Crystal & Space group & Theory & Formation energy [eV/atom] \\
\hline
AlIn$_{14}$Sb$_{3}$As$_{12}$ & P1, #1 & HSE06 & -0.3 \\